Computed values

With r2SCAN, we obtain for Rb6IrF12 (R-3) a site-resolved magnetic moment (Ir) of 0.95 μB.